DFT results

[PBE+D3(BJ)] Zn4S3O in Cm, #8, (010) plane strained biaxially by -2.4%: m_e* = 0.19 m_0
[WC] ordered GaSe0.5S0.5, nanosheet: calculated VBM–CBM gap = 2.0 eV